Task: estimate the HSE result for interstitial Ti in wurtzite GaN (space group P63mc) (charge +3, spin 1/2, about Cs symmetry, nucleus: Ga with 4 N at 1.91 to 2.01 Å, 2.81 Å from the atom with the most spin) (remark: the isotropic part lacks core polarization).
Answer: isotropic ⁶⁹Ga hyperfine coupling a 34.9 MHz and axial ⁶⁹Ga hyperfine coupling b (A∥ = a + 2b) 1.23 MHz

Task: estimate the DD-PBE0 on HSE06 geometries result for a C–C defect pair (C_{O}–C_{O}) in β-Ga2O3 (charge -1, spin 1/2, on the O site with 3 Ga at a mean 1.87 Å and the O site with 3 Ga at a mean 1.87 Å, about C2h symmetry, nucleus: Ga with 5 O at 1.96 to 2.25 Å and 1 C at 1.99 Å, 1.99 Å from the atom with the most spin, mean of 2 alike) (remark: the isotropic part lacks core polarization).
Answer: isotropic ⁶⁹Ga hyperfine coupling a -88.8 MHz and axial ⁶⁹Ga hyperfine coupling b (A∥ = a + 2b) 1.61 MHz

Task: estimate the HSE result for an Al–vacancy defect pair (Al_{Zn}–V_{Zn}) in monoclinic InGaZnO4 (space group P2/m, #10) (Ga and Zn ordered in rows, charge 0, spin 1/2, about C1 symmetry, nucleus: Ga with 4 O at 1.87 to 1.88 Å, 2.36 Å from the atom with the most spin) (remark: this charge is never the stable one; the isotropic part lacks core polarization).
Answer: isotropic ⁶⁹Ga hyperfine coupling a -69.3 MHz and axial ⁶⁹Ga hyperfine coupling b (A∥ = a + 2b) 1.22 MHz